Computed values

Compound; Space group; System; Method; Remark; Result
Sc-Fe-Al compound ScFeAl; Amm2; (011) face; r2SCAN meta-GGA; on the Sc2Al side of (011), C next to Sc, H to Fe and Sc; "dissociative adsorption barrier of gas-phase CH₄ (r2SCAN) 0.545 eV; Ea(CH₄* dissociation, r2SCAN) 0.73 eV; transition-state energy ETS for dissociative adsorption of CH₄ (r²SCAN) 0.54 eV"
Zn-Sn-Bi compound ZnSnBi₂; I4̄2d; (110) face; r2SCAN meta-GGA; on (110), C next to Zn, H to Bi and Zn; "dissociative adsorption barrier of gas-phase CH₄ (r2SCAN) 2.098 eV; Ea(CH₄* dissociation, r2SCAN) 2.17 eV; transition-state energy ETS for dissociative adsorption of CH₄ (r²SCAN) 2.10 eV; r²SCAN co-adsorption energy of adjacent CH₄ fragments 1.36 eV"
Ba2GeTe2Se2; P21/m; (011) surface; r2SCAN meta-GGA; on (011), nearest to Te; "dissociative adsorption barrier of gas-phase CH₄ (r2SCAN) 3.212 eV; Ea(CH₄* dissociation, r2SCAN) 3.39 eV; transition-state energy ETS for dissociative adsorption of CH₄ (r²SCAN) 3.21 eV"
dysprosium platinum silicide Dy₂Pt₃Si₅; Ibam; (101) face; r2SCAN meta-GGA; on (101), next to Pt; "dissociative adsorption barrier of gas-phase CH₄ (r2SCAN) 1.203 eV; Ea(CH₄* dissociation, r2SCAN) 1.45 eV; transition-state energy ETS for dissociative adsorption of CH₄ (r²SCAN) 1.20 eV"
D022-Ga₃Ti; -; (112) face; r2SCAN meta-GGA; on (112), next to Ti; "dissociative adsorption barrier of gas-phase CH₄ (r2SCAN) 1.073 eV; Ea(CH₄* dissociation, r2SCAN) 1.16 eV; transition-state energy ETS for dissociative adsorption of CH₄ (r²SCAN) 1.07 eV"
Ta3Ni7; P-1; (001) surface; r2SCAN meta-GGA; on the TaNi side of (001), C next to Ta, H to Ni and Ta; "dissociative adsorption barrier of gas-phase CH₄ (r2SCAN) 0.117 eV; Ea(CH₄* dissociation, r2SCAN) 0.45 eV; transition-state energy ETS for dissociative adsorption of CH₄ (r²SCAN) 0.12 eV"
magnesium zinc germanide MgZnGe; P4/nmm; (111) face; r2SCAN meta-GGA; on (111), C next to Mg, H to Ge and Mg; "dissociative adsorption barrier of gas-phase CH₄ (r2SCAN) 1.728 eV; Ea(CH₄* dissociation, r2SCAN) 1.80 eV; transition-state energy ETS for dissociative adsorption of CH₄ (r²SCAN) 1.73 eV"
Hf₂GeC MAX phase; -; (101̄0) face; r2SCAN meta-GGA; on (10−10), C next to Hf, H to C and Hf; "dissociative adsorption barrier of gas-phase CH₄ (r2SCAN) 1.077 eV; transition-state energy ETS for dissociative adsorption of CH₄ (r²SCAN) 1.08 eV"